First-principles data

MACE-MPA-0+D3(BJ) (machine-learned potential) predicts that a 2D form of 10H-lead diiodide (1L nanosheet) has a cleaving energy of 0.19 J/m2. PBE+D3(BJ) predicts that a sheet of SnO in Pmn21 (2 layers) has a cleaving energy of 0.41 J/m2. rev-vdW-DF2 gives a 2D form of alpha-Pb₃SO₆ (1L nanosheet) a cleaving energy of 0.62 J/m2. PBE+D3(BJ) predicts that a 2D form of 1T-titanium diselenide (2-layer stack) has a cleaving energy of 0.60 J/m2. PBE+D3(BJ) predicts that a 2D form of ordered Zr₀.₅Ti₀.₅Se₂ in P2/m (3-layer stack) has a cleaving energy of 0.55 J/m2. LDA gives a 2D form of ordered Hf₀.₅Zr₀.₅S₂ in P2/m (2-layer stack) a cleaving energy of 0.30 J/m2. rev-vdW-DF2 predicts that a 2D form of ordered Sn₀.₅Ge₀.₅S₀.₅Se₀.₅ in Pmc2₁ (4-layer stack) (remark: doubtful) has a cleaving energy of 0.50 J/m2. LDA predicts that a 2D form of TiPI in P3m1 (2-layer stack) has a cleaving energy of 0.41 J/m2. MACE-MPA-0+D3(BJ) (machine-learned potential) gives a sheet of BiSbSTe2 in R3m (2 layers) a cleaving energy of 0.48 J/m2. PBE+D3(BJ) gives a 2D form of Bi₂Te₃ (bismuth(III) telluride) in R-3m (3-layer stack) a cleaving energy of 0.45 J/m2. PBE+D3(BJ) gives a 2D form of TiHf₂S₆ in C2/m (1L nanosheet) a cleaving energy of 0.43 J/m2. r²SCAN+rVV10 gives a 2D form of tungstenite (tungsten disulphide) in P6₃/mmc (2-layer stack) a cleaving energy of 0.39 J/m2. LDA gives a sheet of Ga2TeSe in R3m (2 layers) a cleaving energy of 0.17 J/m2. MACE-MPA-0+D3(BJ) (machine-learned potential) gives a 2D form of ordered Na₀.₅Li₀.₅NbBr₆ in Pc (2-layer stack) a cleaving energy of 0.30 J/m2. PBE+D3(BJ) predicts that a 2D form of ordered W₀.₅Mo₀.₅SSe in Cm (2-layer stack) has a cleaving energy of 0.56 J/m2. PBE+D3(BJ) predicts that a 2D form of HfSeTe in P3m1 (3-layer stack) has a cleaving energy of 0.48 J/m2. MACE-MPA-0+D3(BJ) (machine-learned potential) gives a 2D form of HfSSe in P3m1 (5-layer stack) a cleaving energy of 0.44 J/m2. PET-MAD-S 1.6+D3(BJ) (machine-learned potential) gives a sheet of Bi5SbTe9 in Cm (1 layer) a cleaving energy of 0.33 J/m2. LDA predicts that a 2D form of 2H-niobium disulphide (5-layer stack) has a cleaving energy of 0.27 J/m2. PET-MAD-S 1.6+D3(BJ) (machine-learned potential) predicts that a 2D form of Sn₃S₄Se₂ in C2/m (2-layer stack) has a cleaving energy of 0.31 J/m2. rVV10 predicts that a 2D form of AuHO₂ in Pmn2₁ (3-layer stack) has a cleaving energy of 0.47 J/m2. SevenNet-l3i5+D3(BJ) (machine-learned potential) predicts that a 2D form of In₆Se₅S in Cm (2-layer stack) has a cleaving energy of 0.28 J/m2. PET-OMat-S+D3(BJ) (machine-learned potential) predicts that a 2D form of Sn₃TiS₇Se in Cm (2-layer stack) has a cleaving energy of 0.37 J/m2. LDA gives a 2D form of CdI2-type magnesium dichloride (1L nanosheet) a cleaving energy of 0.17 J/m2. PBE+D3(BJ) gives a sheet of SnSSe in Cm (1 layer) a cleaving energy of 0.34 J/m2. PBE+D3(BJ) predicts that a 2D form of TiOCl (titanium(III) oxychloride) in Pmmn (2-layer stack) (remark: doubtful) has a cleaving energy of 0.33 J/m2. PBE+D3(BJ) gives a sheet of Zr2Se3Te in Cm (2 layers) a cleaving energy of 0.48 J/m2. PET-OMat-S+D3(BJ) (machine-learned potential) gives a 2D form of ordered Sb₂Se₀.₅Te₂.₅ in C2/m (2-layer stack) a cleaving energy of 0.40 J/m2. rev-vdW-DF2 gives a 2D form of BN (boron nitride) in Fmm2 (2-layer stack) a cleaving energy of 0.37 J/m2. rVV10 predicts that a sheet of CoC2N2S2 in C2/m (2 layers) has a cleaving energy of 0.32 J/m2. PBE+D3(BJ) gives a 2D form of BaSnF₄ (barium tetrafluorostannate) in P4/nmm (2-layer stack) a cleaving energy of 0.28 J/m2. PBE+D3(BJ) gives a 2D form of ordered Sn₀.₅Ge₀.₅Bi₂Te₄ in Cm (2-layer stack) a cleaving energy of 0.51 J/m2.